formula & symmetry & case & method & remark & result \\
\hline
S$_{7}$SeSn$_{2}$V$_{2}$ & P3m1, No. 156 & - & optB86b-vdW & doubtful: it includes the strain energy of another functional's geometry & ΔH$_{f}$ -0.68 eV/atom \\
AsCd$_{6}$Na$_{3}$P$_{5}$Rb$_{3}$ & P31m, No. 157 & - & r²SCAN & - & directional harmonic mean hole mass ⟨1/m$_{h}$*⟩⁻¹ 0.135 m_0 \\
CuIn$_{5}$ & P4/mmm, No. 123 & -1.5% biaxial strain in the (100) plane & HSE06 & - & calculated VBM–CBM gap 0.00 eV \\
CaOSnSr$_{2}$ & P4/mmm, No. 123 & - & MS1 & - & ΔH$_{f}$ -1.57 eV/atom \\